When a 2-atom Bi cluster on the bare AlN(10-10) surface (lowest form found, unreacted with the surface) is calculated with PBEsol (remark: the same calculation in r2SCAN+rVV10 missed its lab check), the binding energy per atom against isolated adatoms (positive if bound) is 0.78 eV, the energy to detach one atom as an isolated adatom is 1.57 eV and the binding energy per atom against free atoms (positive if bound) is 2.98 eV.
When a 6-atom Ta cluster on the bare GaN(10-10) surface (lowest form found, unreacted with the surface) is calculated with rev-vdW-DF2 (remark: the same calculation in r2SCAN+rVV10 missed its lab check; a larger cell may hold a lower, longer shape; rests on an intact structure that is metastable against reacting with the surface; the flat form isn't level), the binding energy per atom against isolated adatoms (positive if bound) is 0.32 eV, the energy to detach one atom as an isolated adatom is 0.46 eV, the energy per atom relative to the bulk metal is 1.66 eV, the binding energy per atom against free atoms (positive if bound) is 6.60 eV, the energy to split into adsorbed clusters of 4 and 2 atoms is 1.63 eV and the energy to split into adsorbed clusters of 3 and 3 atoms is 2.03 eV.